## clean (010) face of orthorhombic NiSi (Pnma, shortest axis b), surface Ni atom (bonded to 4 Si, and to N of the adsorbate; 0.1 Å above the adsorbate-free surface's top heavy atom) beside intact adsorbed N2O, at a coverage of 0.89/nm²
r²SCAN+rVV10 results
remark: the thin slab distorts; the surface is metastable, as it has a lower form; at best metastable, as a reacted form is lower; a bond of the surface opens
length of the shortest nickel–silicon bond: 2.22 Å
longest Ni–Si bond: 2.33 Å
length of the Ni-N bond to the adsorbed species: 1.93 Å